Calculated properties

crystal  space group  functional  width of the clear window above the lowest plasmon [eV]  width of the hyperbolic range of photon energy [eV]  chroma C*  lightness L*  redness a*  yellowness b*
Li3Y13O10N6  No. 160  r2SCAN  1.51  0.68  52  43  48  21
KTaO2F  P3121  r2SCAN  2.93  0.00  64  72  4  64